Computed values

The neutral point defect Mg(Te) in wurtzite MgTe (P6₃mc, no. 186) (under -0.5% of biaxial strain in the (0001) plane, 36-atom cell) was studied in r²SCAN, where its total spin moment per cell equals 1.999 Bohr magnetons and its largest on-site spin moment equals 0.082 Bohr magnetons. The point defect Bi(Cd) in ordered LiCd₀.₅Zn₀.₅P (R3m, no. 160) (25% Bi) was studied in GGA-PBEsol (remark: doubtful), where its total spin moment per cell equals 0.000 Bohr magnetons and its largest on-site spin moment equals 0.000 Bohr magnetons.